compound  system  method  remark  log10 of the rate constant of the forward reaction in s⁻¹ at 200 °C  log10 of the rate constant of the forward reaction in s⁻¹ at 300 °C  log10 of the rate constant of the forward reaction in s⁻¹ at 400 °C
the reaction Ru(C2H5)Cp(CO)2* → Ru(C2H5)Cp(CO)* + CO* on Ru(10-15) precovered with 8.9 CO per nm²  1.69 nm² cell  harmonic transition-state theory on rev-vdW-DF2  this method missed its lab check on clean surfaces' barriers; may be too fast, as any rise to the separated fragments isn't counted  4.7  6.1  7.2
W(CH3)6(ads) → W(CH2)(CH3)5(ads) + H(ads) on tetragonal WSi2(112) (Si termination, H precoverage 7.2 nm⁻²)  1.24 nm² of surface per periodic cell  harmonic transition-state theory on RPBE//rev-vdW-DF2  only an estimate, as no saddle converged; may be too fast, as any rise to the separated fragments isn't counted; the reactant is unbound in this method, so this means little  3.8  5.2  6.1